Calculated properties

PtPd3Au2 (No. 123), neutral antisite Pd on the Au sublattice (Pd_Au), 24 atoms/cell by r²SCAN → mean outward shift of the defect site's first shell of neighbours -0.012 Å, largest shift of a host atom 0.022 Å
beta-RbCO2, (010) slab, 11.3 Å thick film by DFT-LDA (remark: doubtful: it includes the strain energy of another functional's geometry) → surface energy 1.51 J/m²
muriate of potash, neutral Cl monovacancy (V_Cl), 32 atoms/cell by GGA-PBEsol → net spin moment of the cell 1.001 μB, largest spin moment on one atom 0.010 μB
Y8CP3Se3 (R-3m), Lu substituting for Y (6-fold site), 1 in 16 by HSE → density of states within about 0.4 eV of the Fermi level 0.386 states/eV per atom
β-tungsten diphosphide, (100) slab, 7.9 Å thick film by r2SCAN+SOC → density of states within about 0.2 eV of the Fermi level 0.681 states/eV per atom
Fe2Pd (No. 227), neutral Fe monovacancy (V_Fe), 24-atom simulation cell, Pd-rich chemical potentials by GGA-PBEsol → defect formation energy 1.15 eV
MoNi2Zn, slab cut parallel to the (110) plane, approx. thickness 7 Å, W instead of the outermost Mo by GGA-PBEsol → mean distance to the nearest neighbour 2.487 Å, height between the outermost atoms 5.856 Å, distance from a replaced site to the nearest atom of the rest of the film 2.529 Å
La6GeP2Te3 (P-1), neutral La vacancy (next to 2 Ge, 1 P and 3 Te), 36-atom cell by HSE (remark: doubtful: the average over energy may be far from the value at the Fermi level itself, and can even change the other way) → density of states within about 0.4 eV of the Fermi level 0.257 states/eV per atom
rubidium hexafluorobismuthate (No. 148), (11-20) slab, 3.9 Å thick film by GGA-PBEsol → calculated band gap 3.51 eV
Pd9AgSn2 (P4/mmm), neutral C interstitial, 24-atom cell by HSE12s → density of states within about 0.4 eV of the Fermi level 0.285 states/eV per atom
Ta3Nb2Au (No. 123) by r²SCAN → volume 17.9 Å³ per atom
413 MAX phase Ti4AlN3, Mn replacing Ti (Mn_Ti) (3-fold site), with 4.17% manganese by GGA-PBEsol (remark: doubtful: the moment doesn't fit the electron count, so bands are partly filled on this k-mesh) → net spin moment of the cell 2.032 μB, largest spin moment on one atom 2.012 μB
ordered CdSe0.6Te0.4 (No. 119), (100) slab, 6.6 Å thick film by HSE → surface energy 0.29 J/m²
V2Cr2Al5 (No. 71) by GGA-PBEsol (remark: doubtful: the cell and its end members may not have kept one structure) → energy of mixing from V4Al5 and Cr4Al5 in the I4/mmm structure 5.589 meV/atom
TaFeTe2 (No. 156), atomically thin sheet, 1-layer by HSE06+D3(BJ) (remark: doubtful: the cells may be in different spin or electronic states, so their differences needn't come from the stated change) → calculated band gap 0.42 eV
RuSb (No. 62), (010) slab, 9.5 Å thick film by GGA-PBEsol → mean distance to the nearest neighbour 2.589 Å, distance between the film's outermost nuclei 7.687 Å, shortest distance between two atoms 2.556 Å